Simulation summary

r²SCAN run on RhRu2LaB2 (Cmmm) finished: mean interband ε2 from 800 to 2500 nm = 29
r²SCAN run on Ga3NiCa3Ge2 (P-62m) finished: mean interband ε2 from 800 to 2500 nm = 24
r²SCAN run on Al2Ti4ON (P-3m1) finished: mean interband ε2 from 800 to 2500 nm = 29
r2SCAN+rVV10 run on Eu4AsSe3 (I4/mmm) finished: mean interband ε2 from 800 to 2500 nm = 3.1
r²SCAN run on Cd2BaGe2 (I4/mmm) finished: mean interband ε2 from 800 to 2500 nm = 21
r²SCAN run on Ag2YCa (P4/mmm) finished: mean interband ε2 from 800 to 2500 nm = 16
r²SCAN run on IrRhLa2B2N2 (P-4m2) finished: mean interband ε2 from 800 to 2500 nm = 5.7
r²SCAN run on In5Sr2Ba5 (R-3m) finished: mean interband ε2 from 800 to 2500 nm = 37
r²SCAN run on IrHoSi3 (I4mm) finished: mean interband ε2 from 800 to 2500 nm = 27
r²SCAN run on AuIrRh2 (P4/mmm) finished: mean interband ε2 from 800 to 2500 nm = 96
r²SCAN run on ZrErSb (I4/mmm) finished: mean interband ε2 from 800 to 2500 nm = 25
r²SCAN run on Al2ZnAu4Sc (R-3m) finished: mean interband ε2 from 800 to 2500 nm = 47
r²SCAN run on TiPd3In (C2/c) finished: mean interband ε2 from 800 to 2500 nm = 41
r²SCAN run on Ir6ScSi4 (P-6m2) finished: mean interband ε2 from 800 to 2500 nm = 27
r²SCAN run on InIr3Sc2 (P-3m1) finished: mean interband ε2 from 800 to 2500 nm = 57
r²SCAN run on Zr2Zn2Sn (Cmmm) finished: mean interband ε2 from 800 to 2500 nm = 32